Calculations on Ca2Fe3RuGe4 in P1 with DFT-r2SCAN (remark: the magnetic order is undecided) yield a magnetization M of 0.00 μB per atom.
Calculations on Ru3Si in P21/m with DFT-r2SCAN (remark: the magnetic order is undecided) yield a magnetization M of 0.02 μB per atom.
Calculations on ZrTi2Ni3As in Pmm2 with DFT-r2SCAN (remark: the magnetic order is undecided) yield a magnetization M of 0.02 μB per atom.
With DFT-r2SCAN, we obtain for VCoAs in F-43m a magnetization M of 0.33 μB per atom.